DFT results

Formula & Space group & Case & measured & Theory & Remark & Result \\
\hline
Rh3W & P6_3/mmc & - & - & PBEsol & doubtful & density of states within about 0.2 eV of the Fermi level 0.741 states/eV per atom \\
Ca4PBiO & I4mm & - & - & HSE06 & - & theoretical band gap 1.81 eV \\
ordered Cs0.5Rb1.5Se & P-4m2 & - & - & PBEsol & - & static dielectric constant 6.4 \\
Mo2Nb2CN3 & P2/m & - & - & r2SCAN & - & volume 10.4 Å³ per atom \\
PtCo3Ru2V2 & Fmmm & - & - & HSE06 & - & formation energy 0.03 eV per atom \\
Zn5Rb & P6/mmm & - & - & r2SCAN & - & formation energy 0.10 eV per atom \\
Zn4Cu3Au & P4/mmm & - & - & WC & doubtful: it includes the strain energy of another functional's geometry & formation energy -0.18 eV per atom \\
KSc2F7 & Cmmm & - & - & r2SCAN & - & lowest optical phonon at the zone centre (negative if imaginary) 83.91 cm⁻¹; mean electronic relative permittivity 2.292; long-wavelength refractive index (mean over directions) 1.514 \\
Al3Rh2Ru & P4/mmm & - & - & r2SCAN & - & density 8.127 g/cm³; mean distance to the nearest neighbour 2.561 Å; lattice constant a 2.981 Å; lattice constant c 8.917 Å; mean distance from the Rh site to its 14 nearest neighbours 2.758 Å \\
TaS & Cm & - & - & PBEsol & doubtful & phonon-limited resistivity at 300 K 47.7 μΩ cm \\
TaFeTeSe2 & Pm & - & - & HSE06+D3(BJ) & not the ground state & formation energy -0.59 eV per atom \\
ZnCoSc & Imma & - & - & PBEsol+U & - & density of states within about 0.2 eV of the Fermi level 0.697 states/eV per atom \\
Pb5SrTe6 & C2/m & +4.5% isotropic strain within the (010) plane & - & PET-MAD-S 1.6 (machine-learned potential) & - & volume 37.5 Å³ per atom \\
SnPd5 & C2/m & - & - & r2SCAN & - & volume 15.6 Å³ per atom \\
Ti3Pd5 & P4/mmm & +1.6% biaxial strain in the (110) plane & - & r2SCAN & - & volume 15.6 Å³ per atom \\
HfGe3Si2N8 & R3m & - & - & PBEsol & doubtful & mean lattice thermal conductivity at 300 K 10.78 W/(m K); lattice thermal conductivity along the c axis at 300 K 9.893 W/(m K); mean lattice thermal conductivity at 300 K with a single isotope of each element 10.95 W/(m K) \\
AlAuO2 & Pna2_1 & - & - & r2SCAN & without LO-TO splitting & highest zone-center phonon 901 cm⁻¹ \\
AgIn2PSe2 & I-4m2 & - & - & PET-MAD-S 1.6 (machine-learned potential) & - & volume 27.2 Å³ per atom \\
Ti4N & Cmmm & - & - & PBEsol & - & density of states within about 0.2 eV of the Fermi level 0.709 states/eV per atom \\
RuTaWV & F-43m & - & - & PBEsol & - & Poisson's ratio (Hill average) 0.316; longitudinal speed of sound in a polycrystal 5.365 km/s; transverse speed of sound in a polycrystal 2.783 km/s; elastic Debye temperature 377.2 K \\
KNa2POS3 & Cm & at 1.5 GPa & - & r2SCAN & - & lattice constant a 7.591 Å; lattice constant b 9.520 Å; lattice constant c 5.674 Å; density 2.283 g/cm³; mean distance to the nearest neighbour 2.094 Å; shortest distance from P to its first shell of neighbours 1.531 Å \\
TiNb2N & P4/nmm & on the lattice of HfNb2N & - & r2SCAN & - & mean distance to the nearest neighbour 2.236 Å; mean distance from the Ti site to its 5 nearest neighbours 2.255 Å \\
Cd3Al3Sb2AsSe3 & Cm & - & - & PBEsol & - & volume 27.3 Å³ per atom \\
ilmenite-type TiSnO3 & R-3 & - & - & r2SCAN & - & lowest optical phonon at the zone centre (negative if imaginary) 81.94 cm⁻¹; lattice thermal conductivity across the c axis at 300 K 12.96 W/(m K); lattice thermal conductivity along the c axis at 300 K 1.606 W/(m K) \\
BaZnO2 & P3121 & -2.4% uniaxial strain along [0001] & - & PBEsol & - & theoretical band gap 2.52 eV \\
ScRh2Si2 & I4/mmm & - & - & LDA & - & theoretical band gap 0.00 eV \\
AlScCu2Se4 & I-42m & (001) in-plane biaxial strain of +1.5%, no out-of-plane cell relaxation & - & PBEsol & doubtful & mean electronic relative permittivity 8.737; long-wavelength refractive index (mean over directions) 2.956 \\
Hf2BTe & R-3m & - & - & r2SCAN & - & density of states within about 0.2 eV of the Fermi level 0.386 states/eV per atom; mean Fermi velocity 5.480 10⁵ m/s; Drude plasma energy (mean over directions) 4.172 eV; Drude plasma energy (in the basal plane) 4.992 eV; Drude plasma energy (along c) 1.539 eV; resistivity times mean free path, ρλ (mean over directions) 16.47 10⁻¹⁶ Ω m² \\
MoTeS4 & P2/m & - & - & PBEsol+SOC & - & magnetic moment 0.00 μB per atom \\
LiH2N & P-421m & - & LiH2N (tetragonal, I-4): formation enthalpy = -182 kJ/mol (298 K) & LDA & - & formation energy -0.68 eV per atom \\
ordered Si0.5Sn0.25Ge0.25 & Cc & +2% strain along [001], no Poisson relaxation & - & HSEsol & - & theoretical band gap 0.90 eV \\
Ti4Bi2O11 & C2/m & +0.5% uniaxial strain parallel to [010] & - & HSE06 & without LO-TO splitting & highest zone-center phonon 917 cm⁻¹ \\